Computed values

- BiCa<sub>2</sub>CdP in Cmc2<sub>1</sub>: r2SCAN shifted to the HSE06 gap+SOC n<sub>a</sub>(589 nm) 3.80, refractive index along the b axis at 589 nm 4.21, refractive index along the c axis at 589 nm 4.23
- C<sub>11</sub>H<sub>9</sub>CuIN<sub>3</sub>O in P-1: r2SCAN+rVV10 shifted to the HSE06 gap calculated absorption onset relative to the band gap 0.04 eV, threshold energy for direct absorption of 10 per micrometer 3.71 eV, 589 nm absorption coefficient due to k-conserving transitions 0.00 per μm, ideal solar cell efficiency η (thickness L = 0.5 μm, direct absorption) 7.3 %
- Ac<sub>2</sub>MgO<sub>6</sub>V in R-3: r2SCAN+SOC magnetic polarization J (spin only) 0.09 T
- Cd<sub>2</sub>CsK<sub>3</sub>Sn<sub>2</sub> in Pm: HSE06 calculated energy gap 0.4 eV
- Mg<sub>5</sub>Rh<sub>6</sub>V in Cmmm: r²SCAN L* 82, color coordinate a* 0.00, color parameter b* -1, chroma C* 1
- Na<sub>5</sub>NpO<sub>6</sub> in C2/m: r²SCAN gap to the next-higher conduction band 0.85 eV, effective mass (holes) 4.8 m_e, DOS effective mass m*<sub>DOS</sub> (holes) 8.8 m_e, effective DOS N<sub>v</sub> (T = 300 K) 6.6e+20 cm^-3, energy separation ΔE to the next valence band 0.06 eV
- bismuthinite (Bi2S3) in Pnma: r2SCAN+rVV10 mean net atomic charge of Bi from Bader analysis 1.36 e, mean net atomic charge of S from Bader analysis -0.91 e
- Sc6SnSe3S2 in C2/m: r²SCAN L* 69, color coordinate a* 0.00, color parameter b* 10, chroma C* 10
- BiCeNa<sub>2</sub>Se<sub>4</sub> in P2/m: r2SCAN+rVV10 separation of the two highest valence bands in the VBM spin channel 1.30 eV, splitting between the highest spin-up and highest spin-down valence states 1.30 eV
- PdSi<sub>2</sub>YZn in I-4m2: r²SCAN EFG V<sub>zz</sub> (Y) 1.49 ×10²¹ V/m², electric field gradient asymmetry η at the yttrium nucleus 0.00, EFG V<sub>zz</sub> (Pd) -4.28 ×10²¹ V/m², electric field gradient asymmetry η at the palladium nucleus 0.00, modulus of the palladium nuclear quadrupole coupling e²Qq/h 68.4 MHz, highest Pd NQR frequency 20.5 MHz
- La5PtSb2 in Pbam: r2SCAN+rVV10 EFG V<sub>zz</sub> (Sb) -3.92 ×10²¹ V/m², electric field gradient asymmetry η at the antimony nucleus 0.34, modulus of the antimony nuclear quadrupole coupling e²Qq/h 51.4 MHz, highest Sb NQR frequency 15.1 MHz
- Ga<sub>4</sub>Ir<sub>2</sub>PdSr in R-3m: r²SCAN mean net atomic charge of Sr from Bader analysis 1.37 e, mean net atomic charge of Ir from Bader analysis -1.26 e, mean net atomic charge of Pd from Bader analysis -0.39 e, mean net atomic charge of Ga from Bader analysis 0.39 e